compound & case & method & electron affinity (EA) [eV] \\
\hline
Al$_{2}$S$_{3}$ & 2D slab & DFT-LDA & 4.0 \\